Computed values

HfZr<sub>2</sub>CrC<sub>4</sub> in P1, no. 1, P1-ordered by MACE-MPA-0 (machine-learned potential) -> v<sub>t</sub> (polycrystal) 4.270 km/s, Θ<sub>D</sub> (elastic) 613.0 K